Task: estimate the HSE03 result for a (311)-oriented surface of face-centered cubic iridium (6.9 Å thick).
Answer: electronic density of states near the Fermi level (within about 0.2 eV) 0.982 states/eV per atom

Task: estimate the HSE06 result for a (111)-oriented surface of cubic Zr<sub>3</sub>Sn intermetallic in Pm-3m, no. 221 (12.7 Å thick).
Answer: electronic density of states near the Fermi level (within about 0.2 eV) 0.819 states/eV per atom

Q: What does HSE06 give for chalcopyrite copper gallium diselenide in I-42d, no. 122?
A: The calculated widest band gap in the vicinity of the Fermi level is 1.354 eV and the calculated E<sub>LUMO</sub> − E<sub>HOMO</sub> is 1.354 eV.
As measured, it has a band gap of 1.7 eV (chalcopyrite).

Task: estimate the r²SCAN+rVV10 result for a (10-10)-oriented surface of hexagonal La<sub>3</sub>Pt<sub>2</sub>NiIn<sub>3</sub> intermetallic in P-62m, no. 189 (19.7 Å thick).
Answer: vacuum work function 2.86 eV

Q: What does HSE06 give for a (111)-oriented surface of cubic CmO<sub>2</sub> in Fm-3m, no. 225 (9.3 Å thick) (remark: doubtful)?
A: The electronic density of states near the Fermi level (within about 0.2 eV) is 0.187 states/eV per atom and the spin polarization ratio near the Fermi energy is 100 %.

Task: estimate the r2SCAN result for rhombohedral ordered ZrSe<sub>0.25</sub>S<sub>1.75</sub> in R3m, no. 160.
Answer: harmonic average of the effective mass of holes over crystal directions 0.579 m₀, polycrystalline shear modulus in the Voigt-Reuss-Hill approximation 29.44 GPa, E<sub>VRH</sub> 72.16 GPa, mixing energy relative to ZrS<sub>2</sub> and ZrSe<sub>2</sub> in the Fd-3m structure 0.524 meV atom⁻¹, polycrystalline Poisson's ratio ν (Hill average) 0.226 and longitudinal wave speed c<sub>L</sub> in a polycrystal 4.661 km s⁻¹

Q: What does PBEsol give for a phosphorus atom occupying a copper lattice site in chalcopyrite CuBSe<sub>2</sub> (substitution level 1/8) (remark: doubtful)?
A: The calculated widest band gap in the vicinity of the Fermi level is 0.666 eV.

Q: What does PBEsol give for tetragonal BaPtZn<sub>3</sub> intermetallic in I4mm, no. 107 (remark: without LO-TO splitting)?
A: The ω<sub>max</sub>(Γ) is 172 cm-1.

Task: estimate the HSE12 result for a neutral copper monovacancy in a sheet of copper germanate (30-atom simulation cell) (remark: not the ground state).
Answer: E<sub>vac</sub> − E<sub>CBM</sub> 6.75 eV

Task: estimate the SevenNet-l3i5 (machine-learned potential) result for monoclinic Fe<sub>4</sub>Pt<sub>3</sub>Pd<sub>2</sub> intermetallic in C2/m, no. 12 (remark: doubtful: it relaxed to a cell whose proportions differ from the given one's by over 8%).
Answer: incompressibility 200 GPa

Q: What does BEEF-vdW give for monoclinic ordered Mg<sub>0.75</sub>Zn<sub>0.25</sub>Pt in C2/m, no. 12?
A: The electronic density of states near the Fermi level (within about 0.4 eV) is 0.240 states/eV per atom.

Q: What does LDA give for monoclinic ordered LiBr<sub>0.5</sub>I<sub>0.5</sub> in Cm, no. 8?
A: The calculated direct gap E<sub>g</sub>,dir is 4.146 eV.